Relaxed structures from a DFT study of interstitial H near the interface of HfO2 on Ge(001)

They can include metastable forms and reference structures, such as a clean host or a free molecule. Learned potentials proposed many of the starting structures, and made any amorphous part.

A periodic cell (Ge88H5Hf37O86, charge -1), relaxed in r2SCAN:
216
Lattice="11.3521 0 0 0 11.3521 0 -0.0988 -0.4446 27.7928" pbc="T T T"
Ge 3.174 4.412 0.108
Ge 11.068 8.855 0.441
Ge 0.322 2.401 0.539
Ge 8.158 5.55 0.533
Ge 5.715 7.857 0.544
Ge 5.274 3.147 0.645
Ge 2.667 0.012 0.654
Ge 8.677 -0.004 0.659
Ge 9.825 7.07 1.664
Ge 7.013 9.753 1.671
Ge 3.963 6.681 1.822
Ge 4.237 1.362 1.944
Ge 1.508 4.1 1.878
Ge 1.313 9.875 2.017
Ge 10.026 1.378 2.073
Ge 6.955 4.15 2.087
Ge -0.006 5.649 3.113
Ge 2.847 8.389 3.249
Ge 8.466 8.446 3.23
Ge 5.68 11.204 3.216
Ge 2.82 2.72 3.422
Ge 8.506 2.774 3.381
Ge 5.582 5.665 3.412
Ge 0 11.275 3.509
Ge 7.074 1.269 4.703
Ge 9.959 4.257 4.693
Ge 1.386 7.01 4.663
Ge 7.075 7.055 4.746
Ge 4.229 9.85 4.699
Ge 4.243 4.16 4.8
Ge 9.864 9.807 4.761
Ge 1.429 1.351 4.875
Ge 5.677 2.711 6.147
Ge 2.781 5.59 6.13
Ge 8.52 5.648 6.144
Ge 11.32 8.388 6.129
Ge 2.866 -0.095 6.206
Ge 11.328 2.81 6.185
Ge 5.65 8.46 6.158
Ge 8.471 11.25 6.165
Ge 7.097 4.168 7.535
Ge 4.202 7.015 7.547
Ge 4.281 1.333 7.622
Ge 9.89 1.346 7.567
Ge 1.411 4.21 7.611
Ge 9.927 7.021 7.617
Ge 1.392 9.813 7.551
Ge 7.072 9.857 7.606
Ge 5.635 5.579 8.94
Ge -0.028 -0.106 8.955
Ge 5.683 -0.09 9.04
Ge 2.845 2.775 9.003
Ge 8.503 2.786 8.998
Ge -0.011 5.604 9.032
Ge 2.784 8.403 8.998
Ge 8.519 8.469 9.024
Ge 1.395 1.319 10.342
Ge 7.059 7.007 10.338
Ge 7.109 1.357 10.427
Ge 9.956 4.165 10.441
Ge 4.216 9.823 10.385
Ge 4.239 4.207 10.453
Ge 1.358 7.033 10.483
Ge 9.947 9.88 10.493
Ge 2.792 -0.088 11.756
Ge 0.023 2.677 11.829
Ge 5.68 2.758 11.836
Ge 8.519 5.661 11.759
Ge 5.619 8.373 11.767
Ge 8.573 0.024 11.891
Ge 2.738 5.574 11.883
Ge -0.006 8.462 11.984
Ge 7.046 9.901 13.076
Ge 4.153 1.358 13.173
Ge 7.275 4.09 13.158
Ge 1.319 4.141 13.313
Ge 4.185 6.973 13.25
Ge 10.035 1.344 13.437
Ge 9.886 6.994 13.362
Ge 1.475 9.928 13.35
Ge 5.882 5.635 14.324
Ge 5.503 -0.184 14.442
Ge 9.113 3.29 14.632
Ge 10.811 5.093 14.557
Ge 8.179 8.355 14.558
Ge 3.18 8.736 14.637
Ge 2.62 2.545 14.685
O 6.756 7.213 14.727
Ge 0.26 0.082 14.917
O 4.388 9.99 15.248
O 1.475 1.345 15.534
H 6.316 0.482 15.569
O 5.822 5.195 16.04
H 11.261 5.353 15.982
O 3.536 2.848 16.124
O 2.577 8.461 16.238
O 8.703 3.008 16.339
O 7.982 8.804 16.268
O 10.878 10.788 16.348
O 2.979 5.632 16.356
O 8.445 5.919 16.699
Hf 6.561 7.108 16.882
O 0.003 7.909 17.028
O 4.931 8.044 17.223
O 4.307 0.53 17.331
Hf 1.818 6.904 17.438
O 8.073 0.494 17.501
O 5.766 3.014 17.514
Hf 7.478 4.169 17.503
Hf 3.973 4.408 17.548
O 2.062 10.652 17.541
Hf 3.997 9.797 17.577
Hf 2.41 1.314 17.713
O 0.243 5.648 17.948
Hf 6.189 1.083 17.953
O 2.188 3.338 18.106
Hf 0.235 9.709 18.05
Hf 9.809 6.71 18.217
Hf 8.161 9.817 18.171
O 6.094 10.266 18.186
O 5.827 5.612 18.386
Hf 9.716 1.555 18.531
O 7.588 7.702 18.547
O 0.48 1.224 18.575
O 9.843 8.619 18.831
O 2.804 5.688 18.89
O 1.87 8.34 18.899
O 9.847 10.9 18.868
O 8.015 2.708 19.003
O 10.433 3.485 18.995
O 8.303 5.247 19.003
Hf 0.888 4.259 19.302
O 3.948 9.898 19.59
O 2.873 1.137 19.742
O 5.744 0.96 19.854
O 4.235 3.772 19.855
Hf 6.768 6.432 19.964
O 0.586 10.223 20.065
O 7.74 10.186 20.144
O 10.205 6.164 20.204
Hf 9.04 4.017 20.508
O 5.957 8.163 20.532
O 10.06 1.384 20.619
Hf 5.739 10.24 20.6
Hf 0.993 0.862 20.663
O 1.235 2.878 20.845
Hf 3.393 5.452 20.847
Hf 2.415 9.113 20.768
Hf 4.431 2.098 20.875
O 1.237 5.456 20.999
Hf 9.568 10.426 20.989
O 3.339 7.37 21.347
O 7.828 5.429 21.377
O 5.353 5.791 21.499
O 10.45 3.923 21.938
Hf 10.975 6.786 21.949
O 9.544 8.6 21.924
O 2.038 10.862 21.98
O 8.062 3.017 22.102
O 0.902 8.355 22.148
O 4.184 9.557 22.055
O 5.456 0.332 22.226
O 10.935 -0.093 22.372
O 8.386 0.151 22.374
Hf 5.165 7.769 22.431
O 3.221 1.768 22.452
O 5.35 3.141 22.465
O 3.037 4.399 22.52
Hf 1.015 3.914 22.644
O 6.758 9.231 22.741
Hf 9.691 1.863 22.776
Hf 6.752 4.503 22.823
Hf 3.666 -0.091 23.297
O 9.557 6.462 23.39
O 6.78 6.721 23.406
O 0.369 2.096 23.455
O 0.668 5.762 23.499
Hf 0.623 9.913 23.481
Hf 8.39 8.223 23.673
Hf 6.827 -0.166 23.757
Hf 3.868 3.211 23.944
O 4.588 7.493 24.346
O 2.46 9.945 24.309
O 9.574 3.424 24.458
O 10.35 9.093 24.454
O 9.283 0.993 24.627
O 5.022 10.448 24.632
O 6.73 1.655 24.745
O 1.905 3.747 24.692
O 4.96 4.731 24.666
O 7.415 4.556 24.772
O 3.134 1.407 24.888
O 7.992 9.906 24.909
O 0.304 -0.099 25.141
Hf 9.391 5.398 25.102
Hf 1.165 1.765 25.299
Hf 6.089 6.325 25.327
Hf 1.488 5.83 25.405
O 8.135 7.018 25.496
O 2.103 7.668 25.577
Hf 3.691 8.915 25.567
Hf 9.74 10.66 25.619
Hf 8.268 2.461 25.659
O 11.055 5.738 26.164
O 11.14 2.418 26.692
O 5.209 7.813 26.668
O 2.842 5.322 26.843
H 0.298 8.073 26.916
O 8.497 0.595 26.997
H 2.579 2.772 26.99
O 8.658 4.136 26.98
H 5.782 2.177 27.115
O 3.36 9.946 27.257
O 6.647 6.022 27.595
O 9.85 9.789 27.605
O 1.424 0.734 27.655

A periodic cell (Ge88H5Hf37O86, net moment 1 μB), relaxed in r2SCAN:
216
Lattice="11.3521 0 0 0 11.3521 0 -0.0988 -0.4446 27.7928" pbc="T T T"
Ge 11.031 8.884 0.404
Ge 10.962 3.402 0.504
Ge 8.206 5.533 0.546
Ge 5.899 7.987 0.469
Ge 2.873 11.284 0.568
Ge 8.727 0.131 0.656
Ge 5.141 3.296 0.695
Ge 3.328 5.064 0.684
Ge 9.839 7.09 1.685
Ge 7.091 9.868 1.691
Ge 4.235 1.412 1.937
Ge 4.229 6.967 1.946
Ge 1.309 9.956 1.911
Ge 10.062 1.595 2.034
Ge 1.443 4.194 1.963
Ge 6.955 4.153 2.085
Ge 11.324 5.718 3.213
Ge 8.478 8.485 3.231
Ge 5.682 11.269 3.221
Ge 2.767 8.472 3.259
Ge 0.003 0.013 3.419
Ge 2.764 2.712 3.414
Ge 8.466 2.79 3.426
Ge 5.645 5.668 3.473
Ge 7.054 1.307 4.746
Ge 9.907 4.304 4.725
Ge 1.364 7.067 4.713
Ge 4.226 9.896 4.683
Ge 9.88 9.885 4.717
Ge 4.199 4.184 4.783
Ge 7.091 7.119 4.776
Ge 1.394 1.37 4.884
Ge 2.772 5.629 6.139
Ge 11.31 8.473 6.138
Ge 2.844 -0.073 6.205
Ge 8.474 -0.071 6.165
Ge 5.644 2.752 6.155
Ge 11.298 2.846 6.186
Ge 8.496 5.688 6.182
Ge 5.632 8.501 6.163
Ge 4.26 1.361 7.619
Ge 9.878 1.377 7.576
Ge 1.394 4.237 7.606
Ge 7.068 4.203 7.55
Ge 4.195 7.045 7.554
Ge 9.92 7.074 7.615
Ge 1.381 9.854 7.576
Ge 7.07 9.89 7.603
Ge 5.673 -0.06 9.032
Ge 11.31 -0.068 8.97
Ge 2.826 2.799 9.002
Ge 8.484 2.812 8.999
Ge -0.025 5.638 9.023
Ge 5.616 5.608 8.956
Ge 2.771 8.426 9.002
Ge 8.505 8.498 9.031
Ge 1.384 1.346 10.35
Ge 7.051 7.029 10.343
Ge 7.095 1.379 10.426
Ge 9.945 4.191 10.433
Ge 4.21 9.845 10.378
Ge 4.222 4.226 10.456
Ge 1.346 7.052 10.483
Ge 9.933 9.905 10.496
Ge 2.784 -0.072 11.75
Ge 0.012 2.704 11.827
Ge 5.666 2.772 11.836
Ge 8.508 5.675 11.757
Ge 5.608 8.395 11.764
Ge 8.557 0.043 11.892
Ge 2.72 5.586 11.883
Ge -0.019 8.479 11.979
Ge 7.034 9.916 13.077
Ge 4.143 1.366 13.171
Ge 7.272 4.094 13.152
Ge 4.177 6.982 13.238
Ge 1.308 4.157 13.321
Ge 1.471 9.935 13.339
Ge 10.031 1.357 13.427
Ge 9.878 7.003 13.353
Ge 5.869 5.633 14.308
Ge 5.484 -0.181 14.444
Ge 8.168 8.354 14.54
Ge 9.113 3.294 14.629
Ge 10.798 5.108 14.559
Ge 3.168 8.733 14.631
Ge 2.609 2.548 14.681
O 6.745 7.211 14.71
Ge 0.253 0.083 14.902
O 4.376 9.984 15.246
O 1.469 1.341 15.528
H 6.298 0.488 15.569
O 5.811 5.186 16.023
H 11.246 5.372 15.983
O 3.537 2.836 16.116
O 2.564 8.443 16.228
O 8.717 2.99 16.337
O 7.984 8.786 16.254
O 10.874 10.78 16.329
O 2.972 5.615 16.356
O 8.438 5.902 16.682
Hf 6.556 7.09 16.863
O -0.016 7.901 17.032
O 4.924 8.023 17.214
O 4.296 0.511 17.328
Hf 1.812 6.888 17.433
O 8.062 0.48 17.481
O 5.771 2.997 17.5
Hf 7.481 4.153 17.489
Hf 3.966 4.385 17.541
O 2.057 10.628 17.535
Hf 3.992 9.775 17.575
Hf 2.398 1.293 17.7
Hf 6.179 1.065 17.936
O 0.236 5.635 17.936
Hf 0.229 9.7 18.038
O 2.173 3.315 18.095
Hf 8.153 9.8 18.141
Hf 9.804 6.705 18.212
O 6.089 10.245 18.169
O 5.827 5.588 18.372
Hf 9.714 1.538 18.5
O 7.594 7.679 18.525
O 0.478 1.187 18.567
O 9.844 10.88 18.821
O 2.785 5.661 18.892
O 1.867 8.321 18.895
O 9.843 8.603 18.873
O 8.025 2.693 18.996
O 10.446 3.458 18.977
O 8.315 5.228 18.985
Hf 0.889 4.254 19.293
O 3.948 9.874 19.591
O 2.862 1.099 19.733
O 5.747 0.933 19.841
O 4.224 3.74 19.833
Hf 6.772 6.408 19.938
O 7.744 10.143 20.112
O 0.563 10.195 20.069
O 10.221 6.115 20.194
Hf 9.055 3.991 20.486
O 5.949 8.131 20.506
O 10.074 1.353 20.596
Hf 5.752 10.211 20.587
Hf 0.985 0.839 20.654
Hf 4.417 2.059 20.847
O 1.252 2.857 20.823
Hf 3.399 5.412 20.845
Hf 2.413 9.081 20.762
Hf 9.588 10.354 20.93
O 1.242 5.429 21.021
O 7.828 5.393 21.349
O 3.341 7.336 21.329
O 5.36 5.759 21.482
O 10.458 3.88 21.929
Hf 10.999 6.729 21.937
O 9.549 8.549 21.901
O 2.018 10.822 21.997
O 8.071 2.983 22.095
O 4.168 9.516 22.054
O 5.45 0.289 22.21
O 0.907 8.312 22.163
O 8.369 0.098 22.301
O 10.898 -0.151 22.359
O 3.232 1.724 22.446
O 5.353 3.114 22.413
Hf 5.17 7.738 22.402
O 3.048 4.365 22.526
Hf 1.028 3.855 22.634
Hf 9.693 1.804 22.731
O 6.756 9.205 22.701
Hf 6.751 4.467 22.779
Hf 3.671 -0.145 23.289
O 9.559 6.417 23.349
O 0.378 2.023 23.402
O 6.799 6.687 23.379
O 0.639 5.683 23.542
Hf 0.603 9.882 23.473
Hf 8.399 8.186 23.633
Hf 6.854 -0.179 23.711
Hf 3.912 3.157 23.927
O 4.605 7.441 24.323
O 10.323 9.062 24.446
O 2.429 9.917 24.369
O 9.094 0.934 24.549
O 9.604 3.343 24.473
O 4.999 4.697 24.638
O 5.022 10.383 24.606
O 6.581 1.663 24.685
O 1.924 3.659 24.673
O 7.449 4.487 24.742
O 3.183 1.373 24.879
O 7.949 9.841 24.89
Hf 9.442 5.342 25.044
O 0.214 -0.101 25.105
Hf 1.22 1.697 25.25
Hf 6.137 6.282 25.287
Hf 1.499 5.719 25.436
O 8.174 6.945 25.465
Hf 3.733 8.851 25.531
Hf 8.139 2.47 25.564
Hf 9.671 10.646 25.578
O 2.192 7.53 25.661
O 11.057 5.65 26.194
O 5.304 7.774 26.599
O -0.017 2.343 26.729
O 2.708 4.972 26.875
H 0.207 8.07 26.86
O 8.453 0.647 26.953
O 8.655 4.08 26.975
H 5.52 2.487 27.065
O 1.845 0.648 27.279
O 3.641 9.745 27.356
O 6.72 6.043 27.619
O 9.84 9.859 27.592
H 1.011 0.867 27.719

A periodic cell (Ge88H5Hf37O86, charge +1), relaxed in r2SCAN:
216
Lattice="11.3521 0 0 0 11.3521 0 -0.0988 -0.4446 27.7928" pbc="T T T"
Ge 0.3 2.383 0.52
Ge 3.338 4.955 0.539
Ge 5.876 7.919 0.498
Ge 11.103 8.74 0.459
Ge 5.15 3.186 0.621
Ge 8.173 5.498 0.554
Ge 8.779 11.285 0.673
Ge 2.763 11.198 0.785
Ge 9.835 6.997 1.696
Ge 7.088 9.761 1.713
Ge 1.514 4.049 1.886
Ge 4.201 6.838 1.911
Ge 4.238 1.369 1.961
Ge 6.946 4.053 2.045
Ge 10.062 1.346 2.115
Ge 1.295 9.772 2.066
Ge 11.312 5.55 3.14
Ge 5.683 11.187 3.218
Ge 2.798 8.314 3.32
Ge 8.497 8.396 3.254
Ge 8.491 2.718 3.394
Ge 5.64 5.565 3.45
Ge 2.798 2.666 3.453
Ge 0.025 11.226 3.543
Ge 7.078 1.221 4.727
Ge 9.932 4.201 4.724
Ge 1.363 6.896 4.697
Ge 4.248 9.802 4.697
Ge 4.225 4.114 4.816
Ge 7.089 7.026 4.764
Ge 9.873 9.769 4.782
Ge 1.432 1.304 4.916
Ge 11.329 8.344 6.138
Ge 5.679 2.678 6.154
Ge 11.325 2.772 6.209
Ge 2.789 5.539 6.169
Ge 8.516 5.612 6.169
Ge 5.661 8.426 6.175
Ge 2.881 11.206 6.22
Ge 8.48 11.209 6.185
Ge 7.086 4.143 7.548
Ge 4.294 1.3 7.632
Ge 9.888 1.315 7.582
Ge 1.409 4.172 7.639
Ge 4.207 6.987 7.558
Ge 9.927 6.997 7.63
Ge 1.397 9.774 7.558
Ge 7.083 9.825 7.627
Ge -0.022 -0.132 8.955
Ge 2.858 2.746 9.018
Ge 8.504 2.769 8.996
Ge -0.006 5.593 9.046
Ge 5.641 5.564 8.955
Ge 2.794 8.38 9.001
Ge 5.708 -0.104 9.055
Ge 8.527 8.443 9.051
Ge 1.394 1.298 10.338
Ge 7.13 1.355 10.445
Ge 9.944 4.158 10.433
Ge 7.06 6.986 10.365
Ge 4.23 9.805 10.372
Ge 4.253 4.197 10.466
Ge 1.367 7.032 10.491
Ge 9.957 9.873 10.506
Ge 2.81 -0.105 11.727
Ge 0.019 2.686 11.798
Ge 8.521 5.639 11.784
Ge 5.624 8.378 11.778
Ge 8.603 0.032 11.913
Ge 5.704 2.757 11.852
Ge 2.745 5.574 11.883
Ge 0.01 8.472 11.996
Ge 4.152 1.35 13.129
Ge 7.051 9.92 13.078
Ge 7.288 4.079 13.215
Ge 1.315 4.134 13.273
Ge 4.176 6.989 13.259
Ge 1.503 9.956 13.345
Ge 10.084 1.375 13.448
Ge 9.896 7 13.356
Ge 5.881 5.664 14.315
Ge 5.501 -0.154 14.431
Ge 10.845 5.111 14.544
Ge 8.197 8.377 14.545
Ge 2.687 2.607 14.62
Ge 9.164 3.301 14.683
O 6.76 7.252 14.718
Ge 3.18 8.76 14.651
Ge 0.381 0.186 14.914
O 4.379 10.034 15.255
H 6.291 0.527 15.563
O 1.614 1.421 15.586
O 3.828 3.25 15.727
O 5.813 5.285 16.048
H -0.048 5.396 15.961
O 2.952 5.813 16.275
O 2.536 8.558 16.254
O 8.023 8.848 16.262
O 10.955 10.894 16.321
O 8.825 3.032 16.425
O 8.432 5.97 16.683
Hf 6.567 7.169 16.867
O 11.251 8.013 17.074
O 4.935 8.116 17.204
O 4.255 0.636 17.349
Hf 4.011 4.534 17.349
Hf 1.777 6.984 17.429
O 7.998 0.585 17.474
O 5.792 3.093 17.489
Hf 7.503 4.224 17.485
Hf 4.006 9.862 17.552
O 2.049 10.662 17.61
Hf 2.329 1.289 17.9
O 2.289 3.348 17.875
O 0.214 5.716 17.91
Hf 6.133 1.177 17.972
Hf 0.203 9.812 18.04
Hf 8.105 9.919 18.131
Hf 9.78 6.846 18.207
O 6.069 10.34 18.178
O 5.804 5.694 18.376
Hf 9.669 1.657 18.47
O 7.615 7.772 18.531
O 0.433 1.339 18.623
O 9.829 10.988 18.727
O 2.803 5.692 18.796
O 1.807 8.378 18.925
O 8.018 2.779 19.023
O 10.443 3.567 18.978
O 8.272 5.313 18.985
O 9.844 8.74 19.036
Hf 0.971 4.264 19.126
O 3.95 9.926 19.582
O 5.723 0.999 19.887
O 2.804 1.129 19.874
O 4.199 3.764 19.91
Hf 6.755 6.491 19.949
O 10.153 6.269 20.112
O 0.519 10.342 20.078
O 7.757 10.257 20.127
Hf 9.092 4.156 20.468
O 5.968 8.224 20.547
O 10.034 1.403 20.643
Hf 5.727 10.289 20.611
O 1.206 2.981 20.724
Hf 2.393 9.156 20.741
Hf 3.381 5.476 20.776
Hf 9.675 10.187 20.815
Hf 0.88 0.957 20.869
Hf 4.404 2.113 20.932
O 1.263 5.49 20.865
O 3.327 7.414 21.274
O 7.801 5.481 21.36
O 5.33 5.82 21.471
O 10.449 4.482 21.919
Hf 10.879 6.72 21.913
O 9.447 8.485 21.897
O 8.128 3.08 22.064
O 0.84 8.344 22.059
O 4.141 9.595 22.055
O 1.942 10.874 22.071
O 5.37 0.358 22.285
O 10.798 -0.319 22.371
O 8.27 0.069 22.431
Hf 5.107 7.783 22.405
O 3.148 1.799 22.478
Hf 0.947 4.032 22.48
O 3.003 4.482 22.522
O 5.303 3.131 22.571
Hf 9.435 1.621 22.65
Hf 6.74 4.509 22.79
O 6.686 9.225 22.805
O 0.265 2.008 22.913
Hf 3.566 -0.083 23.349
O 9.532 6.481 23.442
O 6.734 6.719 23.386
O 0.761 5.901 23.471
Hf 0.616 9.768 23.45
Hf 8.343 8.205 23.68
Hf 6.718 -0.233 23.802
Hf 3.698 3.263 23.946
O 4.561 7.489 24.339
O 2.463 9.755 24.274
O 9.798 3.443 24.526
O 1.614 3.689 24.527
O 10.36 8.999 24.467
O 9.79 0.991 24.665
O 7.194 1.564 24.698
O 7.443 4.58 24.691
O 4.886 4.708 24.734
O 4.936 10.537 24.719
O 2.735 1.407 24.838
Hf 0.709 1.806 24.893
O 8.026 9.932 24.911
Hf 9.349 5.422 25.108
O 0.459 -0.253 25.348
Hf 6.069 6.289 25.286
Hf 1.425 5.754 25.389
O 8.083 7.046 25.506
Hf 3.661 8.833 25.601
Hf 9.802 10.543 25.635
Hf 8.634 2.368 25.745
O 2.18 7.512 25.82
O 11.016 5.753 26.174
O 5.252 7.785 26.649
O 11.049 2.289 26.677
O 2.654 4.779 26.731
H 1.074 0.097 26.819
O 8.636 0.52 26.999
H 5.55 2.309 27.023
O 8.666 4.107 26.98
H 0.384 7.992 26.955
O 3.42 9.861 27.326
O 6.689 6.004 27.62
O 9.91 9.695 27.623
O 1.371 0.512 27.71

A periodic cell (Ge88H5Hf37O86, net moment 1 μB), relaxed in r2SCAN:
216
Lattice="11.3521 0 0 0 11.3521 0 -0.0988 -0.4446 27.7928" pbc="T T T"
Ge 11.097 8.828 0.44
Ge 0.354 2.493 0.487
Ge 8.167 5.553 0.512
Ge 5.881 7.998 0.509
Ge 2.682 0.099 0.573
Ge 8.782 -0.009 0.687
Ge 5.145 3.277 0.667
Ge 3.341 5.049 0.699
Ge 9.843 7.063 1.661
Ge 7.101 9.825 1.731
Ge 4.227 1.41 1.926
Ge 1.479 4.126 1.943
Ge 6.963 4.134 2.05
Ge 4.238 6.94 1.974
Ge 1.323 9.948 1.954
Ge 10.106 1.432 2.08
Ge 11.298 5.636 3.145
Ge 8.501 8.434 3.245
Ge 5.676 11.253 3.202
Ge 2.784 8.454 3.271
Ge 2.794 2.7 3.443
Ge 8.519 2.781 3.372
Ge 5.669 5.631 3.482
Ge 0.027 11.286 3.514
Ge 7.094 1.283 4.704
Ge 9.947 4.263 4.723
Ge 1.368 6.998 4.664
Ge 4.254 9.873 4.688
Ge 4.227 4.156 4.805
Ge 7.114 7.079 4.789
Ge 9.883 9.819 4.765
Ge 1.429 1.344 4.913
Ge 5.683 2.714 6.144
Ge 2.781 5.6 6.135
Ge 11.324 8.389 6.135
Ge 11.315 2.803 6.198
Ge 8.515 5.636 6.177
Ge 5.648 8.466 6.162
Ge 2.869 11.239 6.215
Ge 8.477 11.251 6.167
Ge 4.29 1.328 7.619
Ge 9.892 1.341 7.582
Ge 1.41 4.207 7.611
Ge 7.09 4.165 7.554
Ge 4.206 7.018 7.552
Ge 9.93 7.02 7.627
Ge 1.396 9.802 7.562
Ge 7.078 9.858 7.609
Ge 5.618 5.565 8.944
Ge 5.686 -0.095 9.042
Ge 11.313 -0.128 8.955
Ge 2.841 2.762 8.996
Ge 8.497 2.775 9.002
Ge -0.01 5.597 9.036
Ge 2.78 8.391 9.002
Ge 8.512 8.456 9.03
Ge 1.39 1.303 10.334
Ge 7.052 6.988 10.341
Ge 7.108 1.35 10.433
Ge 9.955 4.155 10.443
Ge 4.213 9.816 10.383
Ge 4.234 4.195 10.458
Ge 1.359 7.023 10.49
Ge 9.947 9.866 10.499
Ge 2.784 -0.101 11.753
Ge 0.019 2.657 11.822
Ge 5.672 2.74 11.838
Ge 8.514 5.641 11.762
Ge 5.605 8.356 11.759
Ge 8.563 0.003 11.884
Ge 2.723 5.549 11.88
Ge -0.016 8.438 11.984
Ge 7.033 9.886 13.064
Ge 4.149 1.341 13.177
Ge 7.28 4.058 13.163
Ge 4.172 6.953 13.242
Ge 1.314 4.12 13.313
Ge 1.471 9.907 13.344
Ge 10.031 1.319 13.425
Ge 9.887 6.973 13.365
Ge 5.878 5.612 14.302
Ge 5.493 -0.208 14.437
Ge 10.805 5.067 14.546
Ge 8.171 8.34 14.533
Ge 9.127 3.256 14.638
Ge 3.17 8.716 14.635
Ge 2.611 2.521 14.685
O 6.737 7.205 14.708
Ge 0.256 0.063 14.904
O 4.377 9.971 15.261
H 6.301 0.457 15.571
O 1.472 1.318 15.552
O 5.84 5.178 16.03
H 11.261 5.328 15.967
O 3.498 2.826 16.153
O 2.574 8.451 16.249
O 7.965 8.8 16.25
O 8.762 2.975 16.373
O 3.006 5.623 16.379
O 10.876 10.785 16.35
O 8.453 5.923 16.659
Hf 6.555 7.101 16.847
O 0.001 7.897 17.029
O 4.933 8.034 17.236
O 4.309 0.523 17.341
Hf 1.834 6.893 17.442
O 8.052 0.485 17.472
O 5.772 3.011 17.506
Hf 7.491 4.169 17.451
Hf 3.985 4.397 17.556
Hf 3.994 9.788 17.562
O 2.067 10.645 17.563
Hf 2.42 1.316 17.689
O 0.265 5.634 17.924
Hf 6.185 1.088 17.954
Hf 0.23 9.707 18.033
Hf 8.152 9.812 18.137
O 2.219 3.325 18.162
Hf 9.826 6.718 18.168
O 6.089 10.262 18.219
O 5.821 5.599 18.374
Hf 9.712 1.558 18.456
O 7.594 7.697 18.515
O 0.497 1.205 18.573
O 9.839 8.62 18.833
O 9.84 10.907 18.819
O 8.32 5.242 18.945
O 2.811 5.667 18.925
O 1.857 8.322 18.907
O 8.038 2.703 18.973
O 10.472 3.462 18.965
Hf 0.905 4.281 19.306
O 3.937 9.886 19.583
O 2.893 1.143 19.771
O 5.751 0.973 19.865
O 4.275 3.756 19.936
Hf 6.776 6.442 19.914
O 0.536 10.204 20.07
O 7.755 10.186 20.127
O 10.257 6.124 20.152
Hf 9.079 4.024 20.429
O 5.946 8.158 20.5
Hf 0.982 0.861 20.624
O 10.07 1.367 20.595
Hf 5.748 10.24 20.564
Hf 2.41 9.089 20.747
Hf 4.424 2.066 20.916
O 1.238 2.873 20.859
Hf 3.403 5.42 20.888
Hf 9.598 10.409 20.92
O 1.254 5.437 21.037
O 7.897 5.484 21.302
O 3.355 7.353 21.338
O 5.386 5.77 21.497
O 10.439 3.953 21.928
Hf 10.962 6.729 21.931
O 9.547 8.577 21.881
O 8.039 3.016 21.976
O 4.177 9.557 22.035
O 2.011 10.844 21.968
O 0.893 8.299 22.12
O 5.41 0.357 22.226
O 10.899 -0.123 22.364
O 8.361 0.167 22.37
Hf 5.168 7.781 22.395
O 3.202 1.764 22.509
O 5.331 3.194 22.639
Hf 0.995 3.886 22.645
O 3.036 4.409 22.613
Hf 9.639 1.829 22.733
Hf 6.827 4.512 22.695
O 6.747 9.269 22.674
Hf 3.636 -0.144 23.288
O 6.788 6.786 23.349
O 0.3 2.08 23.446
O 9.522 6.43 23.372
Hf 0.598 9.865 23.422
O 0.641 5.728 23.53
Hf 8.392 8.226 23.593
Hf 6.797 -0.192 23.726
Hf 3.799 3.136 24.006
O 4.593 7.446 24.326
O 2.438 9.832 24.262
O 9.382 3.414 24.398
O 10.342 9.029 24.416
O 9.383 0.951 24.635
O 4.995 10.413 24.608
O 1.849 3.683 24.726
O 7.183 4.673 24.671
O 6.791 1.584 24.804
O 3.071 1.371 24.925
O 7.985 9.886 24.863
O 0.323 -0.195 25.139
Hf 9.282 5.368 25.081
O 4.662 4.698 25.242
Hf 1.083 1.686 25.277
Hf 6.134 6.397 25.304
Hf 1.38 5.737 25.44
O 8.109 7.051 25.479
Hf 3.656 8.86 25.557
Hf 9.742 10.573 25.593
Hf 8.337 2.309 25.73
O 2.157 7.513 25.666
H 3.934 4.88 25.906
O 10.931 5.709 26.147
O 11.058 2.425 26.642
O 5.236 7.869 26.658
O 8.55 4.143 26.89
O 2.67 5.019 26.893
H 0.336 8.037 26.922
O 8.532 0.549 27.001
H 5.519 2.447 27.046
O 3.311 9.98 27.18
O 1.54 0.932 27.549
O 6.692 6.095 27.593
O 9.882 9.761 27.582
